Crystal; Symmetry; Method; Result
C15 LaAl2; -; r2SCAN meta-GGA; mean density of states in a window of roughly ±0.4 eV centred on EF 0.512 states/eV per atom
SnGeSeTe; R3m; SevenNet-l3i5 (machine-learned potential); "elastic constant C44 15.27 GPa; VRH Poisson's ratio 0.310; vL (polycrystal) 3.029 km/s; isotropic aggregate VS 1.589 km/s; Debye temperature from elastic constants 173.0 K"
intermetallic Ba5CaMg4; #123; WC; mean density of states in a window of roughly ±0.4 eV centred on EF 0.980 states/eV per atom
barium gold oxide BaAuO2; #166; optB86b-vdW; "mean density of states in a window of roughly ±0.2 eV centred on EF 1.524 states/eV per atom; mean magnitude of the group velocity on the Fermi surface 1.507 10⁵ m/s"